When an In atom (bonded to 5 O; to 6 O without the defect; 2.40 Å from the defect) at an O vacancy (charge +2; the missing O was bonded to 2 In and 1 Ga; nearest metals In at 2.2 Å, Ga at 2.3 Å, In at 2.4 Å, In at 3.3 Å and Ga at 3.6 Å) in low-density non-crystalline InGaZnO$_{4}$ (mass density 5.53 g/cm³) is calculated with HSE06 on r2SCAN geometries (remark: such values missed their lab check, which had only other elements; a learned potential made the glass), the quadrupole coupling C_Q of ¹¹⁵In is -197 MHz.